First-principles data

formula	symmetry	system	functional	remark	surface energy per unit area [J/m^2]
cubic CoMoSi	F-43m, #216	(1 1 0) surface plane, d_slab = 7.8 Å	RPBE	doubtful: it includes the strain energy of another functional's geometry	1.74